We ran r2SCAN+rVV10 on a freestanding HfO2 membrane with (111) faces and 5 cation layers, derived from the polar oIII polymorph (Pca2_1) (polar axis c, at -1.5% biaxial strain, bare) (remark: the same calculation in HSE06 missed its lab check; the k-mesh can miss a band edge) and found that its ionisation potential from the bulk valence band maximum at the positively polarised face is 6.27 eV and its IE from the bulk valence band edge (P⁻ face) is 8.72 eV. We ran one-shot HSE06 on r2SCAN+rVV10 orbitals and geometries on a free-standing Hf0.5Zr0.5O2 slab (parent phase: tetragonal P42/nmc, orientation: (101), cation layers: 5) (indexed on a 3.6 × 3.6 × 5.2 Å cell, Hf and Zr in alternate planes, in-plane lattice relaxed, with areas as cut, bare) (remark: not checked against measurements; the k-mesh can miss a band edge) and found that its IP (surface with the higher vacuum level) is 8.20 eV, its ionisation potential referenced to the lower of the two faces' vacuum levels is 8.06 eV, its electron affinity of the surface with the higher vacuum level is 2.50 eV, its χ (surface with lower E_vac) is 2.36 eV and its calculated bandgap (counting any surface states) is 5.71 eV. We ran HSE06 on r2SCAN+rVV10 geometries on a free-standing (010) film of 6 cation layers cut from polar orthorhombic (Pca21) ZrO2 (polar axis c, with 2 HF taken up on each face per 27 Å² cell) (remark: this method missed its lab check; sensitive to the arrangement of H; the k-mesh can miss a band edge) and found that its bulk-based ionization potential (IP) of the surface with higher E_vac is 8.07 eV and its ionization energy from the bulk VBM at the surface with the lower vacuum level is 7.91 eV. When an unsupported (-201) nanosheet of 6 cation layers taken from the θ polymorph of Al2O3 (C2/m) (indexed on a 11.8 × 2.9 × 5.6 Å cell, bare) is calculated with r2SCAN+rVV10 (remark: not checked against measurements; the k-mesh can miss a band edge), the ionisation energy I (mean of top and bottom faces) is 7.94 eV, the electron affinity E_vac − EC (avg. of both sides) is 2.85 eV and the calculated bandgap (counting any surface states) is 5.08 eV.